First-principles data

With PBE, we obtain for a thin (010)-oriented layer of Ni1 Pt1 Si2 (about 12 Å thick (on the ordered crystal's own axes)) a workfunction of 4.70 eV.
With PBEsol, we obtain for the (11-20) surface of Al2CS (R3m) (6.9 Å film) a computed minimum vertical band gap of 1.125 eV.
With HSE06@PBE, we obtain for a (11-20)-oriented surface of Lu1 O3 Y1 (P3m1, trigonal) (7.3 Å film) an EA of 1.51 eV.
With rev-vdW-DF2, we obtain for a free-standing 2D crystal of alpha-MoTe2 (3 layers) an ionization energy of 4.99 eV. Experiment gives MoTe2 (P63/mmc) an ionisation energy of 4.9 eV ((0001) face, photoemission).
Calculations on As1 Ga3 In1 P3 (P1, triclinic) with PET-OMat-S (machine-learned potential) yield an average volume per atom of 22.9 Å³ per atom.
Calculations on As3 Ge2 Mg2 P1 (C2, monoclinic) with PBE yield an average volume per atom of 24.8 Å³ per atom.
Calculations on Cu substituting for Mg in geikielite (MgTiO3) (R-3) (1 in 8) with PBEsol yield a cell spin magnetic moment of 0.999 μB and a maximum spin magnetic moment on a single atom of 0.598 μB.
Calculations on a (110)-oriented surface of zinc-blende ZnSe (F-43m, cubic) (6.1 Å film) with PBE yield an ionization energy of 5.71 eV. In experiments on the (110) surface of ZnSe (F-43m), the ionisation energy is 6.82 eV ((110) face, photothreshold).
With PET-OMat-S (machine-learned potential), we obtain for the (010) surface of NiP (Pbca) (6.9 Å film) a surface energy σ of 0.80 J/m².
Calculations on a (110)-oriented surface of zinc-blende AlP (7.7 Å film) with HSE06 yield a computed bandgap energy of 2.10 eV. When bulk AlP (F-43m) is measured, the band gap is 2.45 eV (300 K, indirect).
With PET-OMAD-S+D3(BJ) (machine-learned potential), we obtain for ordered Al0.75In0.25Sb (P-43m, cubic) a bulk modulus of 54 GPa.
With WC, we obtain for TiSi (Cmmm) a density of states within about 0.2 eV of the Fermi energy of 0.549 states/eV per atom.